Computed values

Formula; System; Method; Remark; Result
NH3* → NH2* + H* on Rh(111) already carrying 9.9 × 10¹⁴ CO/cm²; 1.01 nm² cell; harmonic transition-state theory on optB88-vdW//rev-vdW-DF2; the same calculation in rev-vdW-DF2 missed its lab check on clean surfaces' barriers; "log10 of the forward rate constant in s⁻¹ (200 °C) -5.4; log10 of the forward rate constant in s⁻¹ (300 °C) -2.1; log10 of the forward rate constant in s⁻¹ (400 °C) 0.2; log10 of the backward rate constant in s⁻¹ (300 °C, per site at unit coverages) 6.2; log10 of the reaction probability per collision from the gas (300 °C, if the layer doesn't block it) -6.1"
[Ce(C3H3O4)(H2O)7]³⁺(aq) ⇌ [Ce(C3H3O4)(OH)(H2O)6]²⁺(aq) + H⁺(aq); ligand, in any protonation state: malonate; r2SCAN-D4/SMD//B3LYP-D4 with 12 explicit outer waters; "the same calculation in ωB97M-V/SMD missed its lab check; the method's mean absolute error on like measurements is 2.6 log units"; pKa at 25 °C 1.0
HF2⁻-induced splitting of the Si–N bond of the water-solvated silicon nitride cluster Si(OH)3-NH2; 2 further explicit waters, etchant at 1 mol/L, associative path; ωB97M-V/C-PCM//B3LYP-D4; this method missed its lab check; "Gibbs energy of the reactant complex relative to the separated reactants (25 °C) 19.5 kJ/mol; Gibbs energy of the first transition state relative to the separated reactants (Si-F forms, 25 °C) 46.0 kJ/mol; Gibbs energy of the intermediate relative to the separated reactants (adduct, 25 °C) -17.7 kJ/mol; Gibbs energy of the second transition state relative to the separated reactants (Si-N breaks, 25 °C) -14.0 kJ/mol; Gibbs energy of the product complex relative to the separated reactants (25 °C) -28.1 kJ/mol"
VCl4 + Al(C2H5)3 → V(C2H5)Cl3 + Al(C2H5)2Cl (gas-phase ligand exchange); -; r2SCAN-D4//ωB97X-D3(BJ); "not checked against measurements; part of the path wasn't followed, so the barrier may be higher"; transition-state enthalpy at 298 K (relative to the separated reactants, doublet path) -24.2 kJ/mol
thermal ALD of NiSi on Ni/Si-terminated NiSi(010) (axes b < a < c) from Ni(Me-amd)2, then SiH4, then H2; doses: 10 Pa for 2 s then 100 Pa for 10 s then 100 Pa for 10 s, with 5 s purges, Me-amd: N,N'-dimethylacetamidinate; a mean-field microkinetic model on r2SCAN+rVV10//rev-vdW-DF2 (worse than guessing on published processes); "this model missed its lab check; growth from the precursor alone may be false; the precursor already loosens a ligand as it lands; the model has no sink for the precursor's carbon, so any that stays limits growth; saturation is unsure, as dense layers rebuild the surface; unlimited, CVD-like growth from an endless supply of gas, off the film's composition, with solid C favoured; the amount may depend on the film's assumed reach"; "net Ni growth per cycle (300 °C) 82 atoms/nm²; net Si growth per cycle (300 °C) 160 atoms/nm²; net Ni growth per cycle (400 °C) 1000 atoms/nm²; net Si growth per cycle (400 °C) 2100 atoms/nm²"
polar orthorhombic (Pca21) HfO2 with Ba on 6.25% of the cation sites and Nb on 12.5% of the cation sites; stress-free, one quasi-random Hf26Nb4Ba2O64 cell, uniform polarization reversal with the polar and spacer layers swapping roles; r2SCAN+rVV10; -; "volume per cation site (at the transition state) 36.13 Å³; calculated band gap (at the transition state) 3.12 eV"
a-GaZnO (Ga:Zn = 1:5); "Zn atom (bonded to 4 O; 3.81 Å from the defect) at an O vacancy (charge 0; the missing O was bonded to 1 Ga and 2 Zn; nearest metals Ga at 1.5 Å, Zn at 1.5 Å, Zn at 2.2 Å, Zn at 3.2 Å and Zn at 3.6 Å)"; HSE06 on r2SCAN geometries; "such values missed their lab check; a learned potential made the glass"; quadrupole coupling C_Q of ⁶⁷Zn 28.4 MHz
SiH2Br* dissociation to SiHBr* + H* over Si-terminated HfSi(210) (lattice constants b < c < a); -; harmonic transition-state theory on optB88-vdW//rev-vdW-DF2; the same calculation in rev-vdW-DF2 missed its lab check on barriers; "log10 of the forward rate constant in s⁻¹ (200 °C) 8.9; log10 of the forward rate constant in s⁻¹ (300 °C) 9.6; log10 of the forward rate constant in s⁻¹ (400 °C) 10.1; log10 of the backward rate constant in s⁻¹ (300 °C, per site at unit coverages) 10.6"